Within DFT (r2SCAN), Mg5Au2Ga (Pbam) is found to have a reflectivity for light of wavelength 450 nm of 78 %, a reflectivity for light of wavelength 550 nm of 79 %, a reflectivity for light of wavelength 633 nm of 79 % and a reflectivity for light of wavelength 650 nm of 79 %.
Li4ZnCl6 (Cc) was studied in DFT (r2SCAN), where its V_zz(Zn) equals -2.42 ×10²¹ V/m², its asymmetry parameter η of the Zn EFG tensor equals 0.88, its Zn NQCC (absolute value) equals 7.13 MHz and its max. NQR freq. (Zn) equals 1.92 MHz.
C22H30MgN4O12 (P-1) was studied in r²SCAN+rVV10, where its valence-band hole effective mass at an angle of 3° to c equals 3.2 m_0 and its hole effective mass m_h* at 25° to the [110] axis equals 42 m_0.
RuCuSn4 (I4/mcm) was studied in DFT (r2SCAN), where its elastic constant C11 equals 182 GPa, its elastic constant C12 equals 43.4 GPa, its elastic constant C13 equals 67.2 GPa, its elastic constant C33 equals 202 GPa, its elastic constant C44 equals 22.6 GPa and its elastic constant C66 equals 57.0 GPa.
Within r²SCAN+rVV10, CaAu2BiSb (P2_1/m) is found to have an ω_p of 2.95 eV, a root mean square (RMS) electron velocity on the Fermi surface of 7.19 ×10⁵ m/s, a λ × ρ_0 of 42.8 ×10⁻¹⁶ Ω m², a lowest plasma frequency ω_p of 1.57 eV, a maximum plasma frequency of 3.76 eV and a ρ_0λ along the best axis of 26.8 ×10⁻¹⁶ Ω m².
Pb5GeCl12 (C2/m) was studied in r²SCAN+rVV10, where its Bader partial charge averaged over Pb sites equals 1.33 e, its Bader partial charge averaged over Ge sites equals 1.19 e and its Bader partial charge averaged over Cl sites equals -0.66 e.
Rh2GeSb (P2_1/m) was studied in DFT (r2SCAN), where its elastic constant C46 equals 6.2 GPa.
Within DFT (r2SCAN), CaYPtCu (Amm2) is found to have a bare intraband plasma frequency ħω_p of 4.00 eV, a lowest of the three principal unscreened plasma energies of 3.28 eV, a lowest plasmon energy of 11.31 eV, a plasmonic figure of merit −ε′/ε″ at 633 nm of 0.43, a solar absorptivity of the opaque material of 41 % and a T_lum (film thickness 10 nm) of 35 %.
C4H20MnN4O18V6 (P-1) was studied in r²SCAN+U+rVV10, where its shortest N–H distance equals 1.03 Å, its shortest H–C distance equals 1.09 Å, its shortest V–O distance equals 1.62 Å, its shortest H–O distance equals 1.65 Å and its shortest Mn–O distance equals 2.12 Å.
Ni2Zn3In (P6/mmm) was studied in DFT (r2SCAN), where its ω_p equals 6.20 eV, its root mean square (RMS) electron velocity on the Fermi surface equals 6.61 ×10⁵ m/s, its λ × ρ_0 equals 9.23 ×10⁻¹⁶ Ω m², its lowest plasma frequency ω_p equals 5.52 eV, its maximum plasma frequency equals 7.37 eV and its ρ_0λ along the best axis equals 7.31 ×10⁻¹⁶ Ω m².
barium hexafluorophosphate (P-4m2) was studied in r²SCAN+rVV10, where its mass per unit volume equals 3.21 g/cm³.
Hf2GeSb3 (P-4m2) was studied in DFT (r2SCAN), where its shortest Ge–Sb distance equals 2.79 Å, its shortest Hf–Ge distance equals 2.97 Å and its shortest Hf–Sb distance equals 2.97 Å.
CaSc2VO6 (P1) was studied in r²SCAN+U shifted to the HSE06 gap, where its refractive index at 589 nm at 49° to the c axis equals 2.05, its n(589 nm) at 17° from the b axis equals 2.07 and its index of refraction at 25° to the a-axis for a wavelength of 589 nm equals 2.16.
Cd[B(OH)4]2·2H2O (P2/c) was studied in r²SCAN+rVV10, where its formation energy per atom equals -1.42 eV atom⁻¹.
Sc5Mg4Zn2 (Pbam) was studied in DFT (r2SCAN), where its average volume of scandium atoms by Bader partitioning equals 16.3 Å^3, its average volume of magnesium atoms by Bader partitioning equals 21.2 Å^3 and its average volume of zinc atoms by Bader partitioning equals 35.8 Å^3.
Within r²SCAN+rVV10, C8H4N2 (P2_1/c) is found to have a Pugh's ductility index (B/G) of 2.51, a speed of sound (longitudinal) of 3.79 km s⁻¹, a transverse acoustic velocity of 1.93 km s⁻¹, a Debye sound velocity v_D of 2.16 km s⁻¹, a Debye characteristic temperature of 291 K and a minimum lattice thermal conductivity of 0.87 W m⁻¹ K⁻¹.